Compound & Space group & Method & Electron effective mass [m_0] & experiment \\
\hline
Cs$_{3}$Cd$_{2}$PaO$_{6}$ & P$\bar{3}$m1 & DFT-r2SCAN & 1.10 & - \\
RbPF$_{6}$ & R$\bar{3}$m & DFT-r2SCAN & 0.59 & - \\
ScHO & F$\bar{4}$3m & DFT-r2SCAN & 0.93 & - \\
Na$_{2}$CuCl$_{4}$ & C2/m & DFT-r2SCAN & 22.00 & - \\
Ba$_{2}$GeSe$_{4}$ & Ama2 & r²SCAN+rVV10 & 0.53 & - \\
InAs & P4$_{2}$/mnm & r²SCAN+rVV10 & 0.03 & InAs (zincblende, F-43m): electron mass = 0.023 m_e (300 K) \\
ordered GeTe$_{0.75}$Se$_{0.25}$ & P2/c & r²SCAN+rVV10 & 0.11 & - \\
MgAtBr & C2/m & r²SCAN+rVV10 & 0.23 & - \\